formula  space group  system  functional  density of states within about 0.4 eV of the Fermi energy [states/eV per atom]  energy difference ΔE with respect to the unstrained lattice [meV per atom]  mean biaxial stress (tension positive) [GPa]
BaLuO8P2  P-3m1  (0001)-plane biaxial strain: +1%  DFT (r2SCAN)  0.797  1.529  1.525